DFT results

formula, symmetry, system, theory, formation energy [eV per atom]
orthorhombic Ag2ZnSnS4, Pna21, -, r2SCAN+rVV10, -0.48
hexagonal CaPdCd, P-62m, -, r2SCAN meta-GGA, -0.62
orthorhombic TaCoSi, Pnma, -, r2SCAN+rVV10, -0.69
orthorhombic Li2Ca(O2)2, Pnnm, -, r2SCAN meta-GGA, -1.67
monoclinic Si6IBr, P21/m, no spin, r2SCAN+D4, -0.16
monoclinic Ac2Te3Cl, P21/c, -, r2SCAN+D4, -2.05
trigonal CuScTe2, P3m1, -, HSE06+D3, -0.93
ferroelectric Pb5Al3F19, -, -, r2SCAN meta-GGA, -3.16